First-principles data

Crystal; Space group; System; Functional; Remark; Result
Si-Si bond cleavage in SiH(SiH3)2-SiH3 (a cluster model of silicon) by OH⁻ in aqueous solution; -; 6 added explicit waters, c(etchant) = 1 mol/L, along the associative path; ωB97M-V/SMD//B3LYP-D4; this method missed its lab check; "free energy of activation ΔG_act (25 °C, max. rise from reactants or any prior minimum) 59.4 kJ/mol; log10 of the per-bond transition state theory rate in s⁻¹ at 25 °C in 1 M etchant 2.4; log_10 of the per-bond second-order Eyring rate constant (M⁻¹ s⁻¹) at 25 °C in the dilute limit 2.4"
Mo2N; I4_1/amd; diffusion of interstitial Cr; PBEsol on r2SCAN geometries; "not checked against measurements; the host's order may not be its lowest; the perfect host can distort, which makes this less sure"; "Em along [001] 0.09 eV; migration barrier in all three dimensions 0.19 eV; dissolution energy of Cr at the rate-limiting saddle point (reference: bulk chromium) 4.80 eV"
otherwise hydrogen-covered InN(0001) surface; -; "reaction OH* + H* → O* + H2(g) (elimination from an adsorbed fragment; the group's H leaves with the other site's H) at two neighbouring top atoms (In-OH and In-H), H coverage of 3/4 monolayer, surface supercell of 1.30 nm²"; transition-state theory on r2SCAN+rVV10; "not checked against measurements; the surface rearranged as it relaxed"; "log k (base 10, s⁻¹), 400 °C 3.3; log k (base 10, s⁻¹), 550 °C 5.0; log k (base 10, s⁻¹), 700 °C 6.2"
H_i near a-Al2O3 on β-Ga2O3(-201); -; 4.3 Å into the β-Ga2O3 from interface 1, bonded to 1 O at charge +1, bonded to 2 Ga at charge -1; TASK; "one site in one model; the same calculation in HSE06 missed its lab check"; ε(+1/-1) above the β-Ga2O3 valence band maximum 3.78 eV
reaction CH3CH* + O* → CH3C* + OH* on the Ir(100) surface; -; -; harmonic transition-state theory on r2SCAN+rVV10//rev-vdW-DF2; "the same calculation in rev-vdW-DF2 missed its lab check on barriers; a lower minimum lies just before the saddle"; "log10 k_fwd (s⁻¹ per site, unit coverages) at 200 °C 9.6; log10 k_fwd (s⁻¹ per site, unit coverages) at 300 °C 10.1; log10 k_fwd (s⁻¹ per site, unit coverages) at 400 °C 10.5"
a-HfO2 with F coverage of 6.7 nm⁻²; -; "C atom (bonded to O and 2 C; one of 2 alike) of intact adsorbed acetylacetone (enol), adsorbate coverage of 0.84 per nm²"; PBEsol ΔSCF on r2SCAN+rVV10 geometries; "its lab check passed, but had no case like this; one small patch, and a learned potential made the glass; the surface is metastable, as it has a lower form; less sure, as electrons probably drifted into a level that the hole pulls down"; C 1s binding energy (referenced to the vacuum level of the adsorbate-free surface, calibrated to one measured line) 293.47 eV
the reaction RuF5* → RuF4* + F* on Al-terminated RuAl(100) precovered with 14.9 Al per nm²; -; 1.07 nm² cell; rev-vdW-DF2; "this method missed its lab check on clean surfaces' barriers; the surface itself rearranges; it may split as it lands; the layer is metastable; further bonds break past the saddle"; activation barrier relative to the adsorbed reactant 0.02 eV
ZnO in the layered hexagonal phase constrained to stay flat, with Se replacing 2.08% of the anions; -; variable-cell relaxation to zero stress, Zn48O47Se supercell; r²SCAN; not checked against measurements; "cell parameter a 3.430 Å; lattice constant c 4.525 Å"
α-Al2O3; R-3c; complex of Mg on the Al site and Ge on the Al site, charge -1, spin 1/2, about C3 symmetry, nucleus: O with 3 Al at 1.82 to 1.94 Å and 1 Ge at 2.04 Å, 2.04 Å from the atom with the most spin, mean of 3 alike; HSE06; this charge is never the stable one; net p-electron spin within the atom's projector augmented-wave sphere 0.092 electrons
amorphous indium gallium zinc oxide with an atomic ratio of In:Ga:Zn = 1:3:6; -; "Zn atom (with a share of the trapped electrons; neighbours O at 1.96, 2.02 and 2.03 Å; nearest metal Zn at 2.51 Å; 2.81 Å from the defect) at interstitial H (charge -1; as a hydroxyl; nearest metals Zn at 2.3 Å, Zn at 2.3 Å, Zn at 2.6 Å, Zn at 2.7 Å and In at 2.8 Å)"; r²SCAN; "not checked against measurements; a learned potential made the glass; metals trap two of the electrons, and in HSE06 such forms are almost never as stable as charge +1; without the cell's charged background, about 0.2 eV higher per unit of positive charge; with the core hole its sign may differ"; "initial-state ΔBE(Zn 1s) vs. the Zn mean in the defect-free film 0.67 eV; initial-state contribution to the Zn 1s binding energy shift, referenced to the same atom with no defect present 0.76 eV"
RuSi; Pm-3m; diffusion of interstitial Ni; RPBE on r2SCAN geometries; not checked against measurements; "migration barrier in all three dimensions 0.34 eV; dissolution energy of Ni at the rate-limiting saddle point (reference: bulk nickel) 5.60 eV"
IrO2; P4_2/mnm; Au interstitial defect; optB86b-vdW on r2SCAN geometries; not checked against measurements; solution energy of Au relative to bulk Au 6.97 eV
unpassivated clean InSb(110) surface; -; "reaction Si2H6(g) → SiH3* + SiH3* (dissociative adsorption; SiH3 goes to the In atom and SiH3 to the Sb atom) at two bonded surface atoms (bare In and bare Sb), lateral cell area of 1.80 nm²"; r2SCAN+rVV10; not checked against measurements; "adsorption energy before reaction (negative if bound) -0.52 eV; reaction energy ΔE, separated reactants → product -0.66 eV"
amorphous ternary oxide containing indium and zinc in a mole ratio of 5 to 1; -; nearest metal to an H on metal at an O vacancy holding two H (charge +2); r²SCAN; "such values missed their lab check, which had only other elements; a learned potential made the glass; some sites include a lasting rearrangement of the glass"; "mean absolute ¹¹⁵In NQCC (C_Q) for 4 sites occupied by In 170 MHz; smallest absolute ¹¹⁵In quadrupole coupling constant C_Q among 4 sites where the atom is In 116 MHz; ¹¹⁵In C_Q magnitude (max. of 4 In sites) 279 MHz; standard deviation (1σ) of the magnitude of the ¹¹⁵In quadrupolar coupling constant C_Q over 4 In sites 74 MHz"
4H-SiC; P63mc; Ag on Si's site, 4H polytype, charge +1, spin 1, on the hexagonal site of Si, about C1 symmetry; r2SCAN on HSE06 geometries; -; "summed spin population Σρ(Ag) 0.29 electrons; summed spin population Σρ(C) 1.59 electrons; summed spin population Σρ(Si) 0.12 electrons"
α-cristobalite SiO2(101) with 4.9 OCH3 per nm²; -; etch step (*O)3Si(OCH3) + HF(g) + H2O(g) → (*O)2SiF(OCH3) + *OH + H2O(g) (HF breaking the Si-O back bond, with H2O as the proton's relay), 1.63 nm² slab model; transition-state theory on rev-vdW-DF2//r2SCAN+rVV10; "r2SCAN+rVV10 missed its lab check on barriers; the products lie above the transition state"; "log base 10 of the per-second reaction rate constant of the adsorbed species at 25 °C -9.8; log base 10 of the per-second reaction rate constant of the adsorbed species at 250 °C -0.8; log base 10 of the per-second reaction rate constant of the adsorbed species at 600 °C 4.0"